crystal  symmetry  system  theory  remark  result  lab value
triclinic V7Hf2C6  P1, #1  -  r2SCAN  -  density of states within about 0.4 eV of the Fermi energy 0.412 states/eV per atom  -
hexagonal Bi2ZrTi3P2  P-6m2, #187  at 10 GPa  HSE06  -  calculated energy band gap 0.0 eV  -
tetragonal In3Ni2Mn  P4/mmm, #123  -  MACE-MPA-0 (machine-learned potential)  -  compression modulus 94 GPa  -
TaMn2P2  I4/mmm  -  r2SCAN  -  formation energy -0.3 eV per atom  -
monoclinic Pt2Ta2HfS10  C2/m, #12  at 3 GPa  LDA  -  calculated energy band gap 0.0 eV  -
trigonal GaNi4Zr2Sb  P-3m1, #164  under uniaxial strain of +1% in the [1-100] direction  HSE06  -  density of states within about 0.2 eV of the Fermi energy 0.411 states/eV per atom; strain energy 0.888 meV atom⁻¹; uniaxial stress (+ tensile, − compressive) 1.900 GPa  -
cubic perovskite strontium ferrate(IV)  Pm-3m, #221  +1% biaxial strain parallel to (111)  r2SCAN  -  density of states within about 0.2 eV of the Fermi energy 0.157 states/eV per atom; spin polarization P close to the Fermi level 24.18 %; largest atomic spin magnetic moment 3.392 Bohr magnetons; strain energy 2.208 meV atom⁻¹; mean biaxial stress (tension positive) 3.434 GPa  unstrained SrFeO3 (perovskite, Pm-3m): ordered moment 2.7 μB (for Fe, 77 K, helical spin structure)
Pd2Ga  I4/mcm  -  PBEsol  doubtful  c-axis lattice parameter 5.260 Å  -
monoclinic Ni6Pt4Co3Fe  Pm, #6  -  PBEsol  -  average volume per atom 12 Å3/atom  -
tetragonal Co3Cr  I4/mmm, #139  +0.5% biaxial strain parallel to (001)  SevenNet-0 (machine-learned potential)  -  average volume per atom 11 Å3/atom  -
PtCu5Co4  P3m1  -  EAM (force field)  -  shear modulus (VRH average) 50.14 GPa; E_Hill 135.2 GPa; C11 227.4 GPa; C12 136.5 GPa; C13 88.58 GPa; C33 257.6 GPa  -
NaCl-type uranium monoantimonide  -  -  r²SCAN-L  -  net spin moment 1.4 Bohr magnetons per atom  -